Formula, Symmetry, System, lab value, Method, Remark, Surface energy [J/m^2]
Cs2NaYH6 (331) surface, Fm-3m, -, -, DFT-r2SCAN, -, 0.35
CuSiO3 (11-20) surface, P6_3/m, -, -, r2SCAN+U+rVV10, -, 0.21
SiO2 (321) surface, I-42d, -, SiO2 (phase not stated): mean surface energy = 0.307 J/m² (silica), DFT-r2SCAN, may be polar, 2.24
RbHf3N4 (0001) surface, P6_3mc, -, -, DFT-PBEsol, -, 0.37
Ag23PbHgO4(PO4)7 (01-1) surface, P1, -, -, DFT-r2SCAN, may be polar, 0.51
BeSiAs2 (112) surface, P-4m2, -, -, DFT-r2SCAN, -, 1.00
CaCuP, P63/mmc, (10-13) surface, -, r2SCAN+rVV10, -, 1.27
CoRuSbTe3 (010) surface, P2_1, treated as non-magnetic, -, r2SCAN+rVV10, -, 1.00